First-principles data

crystal	system	functional	remark	vertical ionization energy [eV]	IE_ad [eV]
gaseous AsMe2(OSiMe3)	name: dimethyl(trimethylsiloxy)arsine	CCSD(T)//ωB97X-D3(BJ)	not checked against measurements	8.73	8.02